DFT results

- TaPd8 [I4/mmm], interstitial He: r2SCAN (remark: in a cell of 18 atoms) E_bind (single He interstitial) -3.37 eV, V(host + one He atom) − V(host) 12.7 Å³
- Zn2SiO4 [Pbca, no. 61], gold incorporated on the silicon sublattice: the study of a defect (r2SCAN, against HSE06's band edges) defect formation energy (DFE) with EF at the center of the band gap, under defect-favoring growth conditions 5.28 eV
- RbTbMo2O8 [C2/c]: HSE06 cell volume per atom 13.5 Å^3/atom
- Cu4Ge [I4/m, no. 87], nickel in an interstitial position: r2SCAN (remark: with the framework broken) E_bind (single Ni interstitial) -1.83 eV
- Y4ScSi2B8 [P4/mbm, no. 127]: r2SCAN net magnetic moment μ 0.00 Bohr magnetons per atom
- Sr24W7TeO48 [P-1]: r2SCANh density ρ 6.25 g/cm^3, energy relative to the most stable decomposition products -1 meV/atom
- Zr26IrP27 [Fm-3m, no. 225]: r2SCAN shear modulus μ 77 GPa, Young's modulus 196 GPa
- cubic perovskite LiSrH3: r2SCAN cell volume per atom 10.9 Å^3/atom